- Ge2SSe3 (Pm, #6): r2SCAN+D3(BJ) (remark: without LO-TO splitting) highest zone-center phonon frequency 339 cm⁻¹
- Rb3CdH5 (I4/mcm, #140), under biaxial strain of +0.8% in the (001) plane: PBEsol (remark: without LO-TO splitting) highest zone-center phonon frequency 1432 cm⁻¹
- Y2ZnFe3 (R-3m, #166): PBEsol bulk modulus 107 GPa
- Sr2BaGa (P4mm, #99): PBEsol density of states within about 0.2 eV of the Fermi level 0.848 states/eV per atom, mean Fermi velocity 2.955 10⁵ m/s, shear modulus (Hill average) 11.55 GPa, Young's modulus (Hill average) 28.29 GPa, elastic constant C11 36.09 GPa, elastic constant C12 8.28 GPa
- Rb2KAlF6 (P-3m1): PBEsol formation energy -3.13 eV per atom
- HgGaAsS (R3m): PBEsol lowest optical phonon at the zone centre (negative if imaginary) 34.16 cm⁻¹, mean lattice thermal conductivity at 300 K 3.869 W/(m K), lattice thermal conductivity across the c axis at 300 K 4.494 W/(m K), mean lattice thermal conductivity at 300 K with a single isotope of each element 3.898 W/(m K)
- AgBC4P2N2 (Cmm2, #35): AM05 calculated band gap 3.18 eV
- NbCo4Al (F-43m, #216), +1.5% strain along the [001] axis, no transverse cell relaxation: HSE06 lowest optical phonon at the zone centre (negative if imaginary) -37.55 cm⁻¹